First-principles data

A15 Ta₃Sb, neutral H interstitial (Hᵢ), 32-atom cell by DFT (PBE) => average DOS within approximately ±0.4 eV of the Fermi level 0.425 states/eV per atom
ordered W₀.₇₅Mo₀.₂₅SSe (space group P6̄m2), Se-site As (AsSe) (next to 3 Mo), 1 in 12 by PBE+D3(BJ) => ΔE_sub 1.53 eV
Al₂CuCoRu₂ (space group Cmmm), (100) slab, 4.1 Å film by DFT (r2SCAN) => net magnetization 0.59 μ_B/atom
dibarium nitride (Ba₂N) (space group R3̄m) by WC => average DOS within approximately ±0.2 eV of the Fermi level 0.649 states/eV per atom, mean magnitude of the group velocity on the Fermi surface 2.782 10⁵ m/s
ordered Sn₀.₂Ge₀.₈Se₀.₄Te₀.₆ (space group Cm), (010) slab, 8.2 Å film by PET-MAD-S 1.6 (machine-learned potential) => specific surface energy 0.27 J/m^2
PtSnS₂Se₂ (space group P3m1), Pt-site Bi (BiPt) (site 2 of 2), 16.7% Bi by DFT (LDA) (remark: doubtful) => net spin magnetisation per cell 0.034 μ_B, largest on-site spin moment 0.005 μ_B
ordered GaTe₀.₂₅Se₀.₂₅S₀.₅ (space group P3m1) by PET-OMat-S+D3(BJ) (machine-learned potential) => formation energy -0.53 eV/atom
B27 titanium monosilicide, (001) slab, 12.4 Å film by DFT (PBE) => average DOS within approximately ±0.2 eV of the Fermi level 0.781 states/eV per atom
Ge4SSeTe2 (space group Pm), sheet, 1 layer by rev-vdW-DF2 => energy of cleavage 0.50 J/m^2
WIrO4 (space group Cmmm), (010) surface, 6.8 Å film by DFT (PBE) => E_vac − E_F 5.58 eV
Mg₃CaCl₈ (space group C2/m) by PBE+D3(BJ) => calculated electronic band gap 5.27 eV
Zn₂Na₂CSe (space group P4mm) by DFT (PBEsol) => cell volume per atom 17.5 Å³/atom
ordered Ga₀.₅Al₀.₅As₀.₂₅P₀.₇₅ (space group Fmm2) by SevenNet-l3i5 (machine-learned potential) => Hill shear modulus 37.66 GPa, E_Hill 97.07 GPa, energy relative to the composition-weighted average of GaAlAs₂ and GaAlP₂ in their P4̄m2 forms -0.483 meV atom⁻¹, VRH Poisson's ratio 0.289, Vickers hardness (empirical model) 5.687 GPa, longitudinal sound speed in the polycrystalline material 6.020 km s⁻¹
hcp Rh (space group P63/mmc), (0001) surface, 17.5 Å film by DFT (PBE) => average DOS within approximately ±0.2 eV of the Fermi level 1.896 states/eV per atom
alpha-dilithium oxide, neutral O vacancy defect (VO), 48-atom cell, Li-rich by SevenNet-l3i5+D3(BJ) (machine-learned potential) => defect formation energy 1.73 eV
InAlSbAs (space group P3m1), (11-20) surface, 15.3 Å film by DFT (PBE) => ionisation energy 4.84 eV